trigonal F6 Ir1 Na2 (space group #162) (at 5 GPa) was studied in PBEsol, where its computed VBM–CBM gap equals 0.00 eV.

monoclinic Se1 Sn1 Te1 Tl2 (space group #11) was studied in r2SCAN50, where its computed VBM–CBM gap equals 2.50 eV.

Within HSE06, triclinic C4 F2 O2 Tl1 (space group #2) (+1.5% uniaxial strain along [010], other dimensions held) (remark: doubtful: it relaxed to a cell whose proportions differ from the given one's by over 8%) is found to have a computed VBM–CBM gap of 4.47 eV.

Within r2SCAN+D3(BJ), orthorhombic Sb4 Ti1 (space group #72) (on the lattice of TiBi4) is found to have a computed VBM–CBM gap of 0.00 eV.

WMo2O8 (space group P-3m1) (+1% biaxial strain in the (001) plane) was studied in HSE06, where its computed VBM–CBM gap equals 0.00 eV.

hexagonal Cu1 Ge1 Tm1 (space group #186) was studied in HSE06, where its computed VBM–CBM gap equals 0.00 eV.

MoMnF5 (space group C2/c) was studied in GW (G0W0 from r2SCAN), where its computed VBM–CBM gap equals 4.61 eV.

Within optB88-vdW, monoclinic F3 Rn1 (space group #14) (on the lattice of XeF3) is found to have a computed VBM–CBM gap of 3.01 eV.